crystal, symmetry, system, functional, remark, result
beta-silicon nitride, -, "Si-site Ag, M_tot = 1 μ_B at q = -2, M_tot = 0 μ_B at q = -3", DD-r2SCAN, -, "total mass-weighted distortion ΔQ (-2/-3) 1.56 amu^½ Å; max. atomic displacement, -2/-3 0.13 Å"
alpha-quartz SiO2, P3221, "As on Si's site next to interstitial H, net spin 1 μB at charge +1 and 0 μB at charge 0, in a metastable form at charge +1", r2SCAN, it has rearranged away from the named sites; one charge is never the lowest (negative U), "total mass-weighted distortion ΔQ (+1/0) 3.17 amu^½ Å; max. atomic displacement, +1/0 0.51 Å"
monoclinic HfO2, P21/c, "Pb on Hf's site, net spin 0 μB at charge 0 and 1 μB at charge -1", r2SCAN, one charge is never the lowest (negative U), "total mass-weighted distortion ΔQ (0/-1) 1.71 amu^½ Å; max. atomic displacement, 0/-1 0.14 Å"
gallium nitride, -, "W interstitial, N↑ − N↓ equivalent to 2 μB at q = +2 and 1 μB at q = +1, higher-lying local minimum at q = +2", DD-r2SCAN, -, "total mass-weighted distortion ΔQ (+2/+1) 8.42 amu^½ Å; max. atomic displacement, +2/+1 0.48 Å"
4H-silicon carbide, -, "Ag interstitial, N↑ − N↓ equivalent to 1 μB at q = +2 and 0 μB at q = +1, higher-lying local minimum at q = +1", HISS, -, "total mass-weighted distortion ΔQ (+2/+1) 0.71 amu^½ Å; max. atomic displacement, +2/+1 0.06 Å"
diamond cubic Si, Fd-3m, "Fe on Si's site, net spin 3 μB at charge +1 and 4 μB at charge 0", HSE06, the spin is unsure, "total mass-weighted distortion ΔQ (+1/0) 1.34 amu^½ Å; max. atomic displacement, +1/0 0.08 Å"